First-principles data

| Formula | Case | Theory | Remark | Result |
|---|---|---|---|---|
| an O vacancy with added 2 F near the interface of SiO2 on Si0.5Ge0.5(001) strained to Si | 0.3 Å into the Si0.5Ge0.5 from interface 1 | DFT-HSE06 | one site in one model; one charge is only metastable; this method missed its lab check | transition level above valence band of Si0.5Ge0.5 (+2/+1) -0.22 eV; transition level above valence band of Si0.5Ge0.5 (+2/0) -0.86 eV; transition level above valence band of Si0.5Ge0.5 (+1/0) -1.50 eV |
| H_i near the HfO$_2$/SiO$_2$/Si$_{0.5}$Ge$_{0.5}$(001) interface (Si$_{0.5}$Ge$_{0.5}$ strained to Si) | 0.6 Å into the amorphous SiO2 from interface 1, the upper (001) face of Si0.5Ge0.5 against SiO2, bonded to 1 Ge + 1 Si at charge +1, bonded to 1 Si at charge -1 | DFT-r2SCAN | one site in one model; its rebonding leaves an atom further out short of a bond; the same calculation in HSE06 missed its lab check | transition level above valence band of Si0.5Ge0.5 (0/-1) 0.19 eV |